| formula | case | theory | r_min(Co–O_water) [angstrom] | longest Co–OH2 bond length [angstrom] |
|---|---|---|---|---|
| aqueous [Co(H2O)6]²⁺ | octahedral, quartet | B3LYP-D4/C-PCM with no outer waters | 2.112 | 2.126 |